DFT results

Compound	Space group	Functional	Remark	Result
KTlSnBr$_{6}$	No. 163	r2SCAN+rVV10	-	average QTAIM charge of K 0.85 e; average QTAIM charge of Tl 0.73 e; average QTAIM charge of Sn 1.80 e; average QTAIM charge of Br -0.56 e
Sc$_{2}$MnGeC	No. 123	r2SCAN meta-GGA	-	3d orbital population per Sc atom (occupied states) 1.8; occupied Sc 3d band centre relative to E$_{F}$ -2.71 eV; 3d orbital population per Mn atom (occupied states) 5.5; occupied Mn 3d band centre relative to E$_{F}$ -3.18 eV; 4s orbital population per Ge atom (occupied states) 1.5; occupied Ge 4s band centre relative to E$_{F}$ -8.82 eV
BaV2As2	I4/mmm	r2SCAN meta-GGA	-	average imaginary part of the interband relative permittivity (800–2500 nm) 12
SrAgSbTe$_{3}$	No. 11	r2SCAN+rVV10	-	C44 16.4 GPa; C55 14.8 GPa; C66 33.9 GPa; C15 -3.0 GPa; C25 -0.8 GPa; C35 -0.2 GPa
Y$_{6}$CoBr$_{10}$	No. 2	r2SCAN+rVV10	-	maximum spin moment within an atomic sphere 0.40 μB
LiPa$_{2}$TaO$_{8}$	No. 65	r2SCAN meta-GGA	-	hole mass along the b-axis 0.75 m0; hole effective mass along the c axis 4.3 m0; m*$_{h}$,a 18 m0
MgPt$_{7}$Bi$_{2}$P$_{2}$	No. 139	r2SCAN meta-GGA	-	product of resistivity and electron mean free path along the least favourable axis 26.8 ×10⁻¹⁶ Ω m²
La$_{3}$Co$_{2}$Ge$_{7}$	No. 65	r2SCAN meta-GGA	-	mean Bader atomic volume of lanthanum 21.2 Å³; mean Bader atomic volume of cobalt 14.3 Å³; mean Bader atomic volume of germanium 21.2 Å³
wurtzite GeSi	P63mc	r2SCAN meta-GGA	-	incompressibility 84 GPa
Zn$_{2}$GeS$_{4}$	No. 121	r2SCAN meta-GGA	-	C11 69.7 GPa; C12 26.7 GPa; C13 41.7 GPa; C33 73.5 GPa; C44 42.7 GPa; C66 32.5 GPa
LaPt$_{3}$Cu$_{2}$	No. 191	r2SCAN meta-GGA	-	C11 270 GPa; C12 121 GPa; C13 109 GPa; C33 289 GPa; C44 60.3 GPa
La$_{3}$Mg$_{7}$Ir$_{4}$	No. 12	r2SCAN meta-GGA	-	DOS(E$_{F}$) 0.39 per eV per atom
Sr$_{2}$DySbO$_{6}$	No. 14	HSE06 hybrid DFT	4f levels left out	computed minimum direct energy gap 5.79 eV; computed E$_{g}$^SOC 5.70 eV; computed smallest direct gap including spin–orbit coupling (SOC) 5.79 eV
RaSr3Ti4O12	P4/mmm	r2SCAN shifted to the HSE06 gap	-	static index of refraction (electronic only) 2.26; ε$_{∞}$ 5.10; n(589 nm) 2.36; birefringence in the long-wavelength limit 0.003; birefringence at a wavelength of 589 nm 0.005; Abbe number V$_{d}$ 17
RhSi$_{4}$	No. 152	r2SCAN meta-GGA	-	product of resistivity and electron mean free path along the least favourable axis 32.5 ×10⁻¹⁶ Ω m²
Mg$_{2}$Ga$_{6}$Sn	No. 44	r2SCAN meta-GGA	-	closest Ga–Ga contact distance 2.54 Å; minimum magnesium–gallium bond distance d$_{min}$ 2.75 Å; minimum gallium–tin bond distance d$_{min}$ 2.99 Å